First-principles data

According to Tersoff (force field), Ge in R-3 (at 8 GPa) has an enthalpy relative to the diamond phase of 217.8 meV per atom.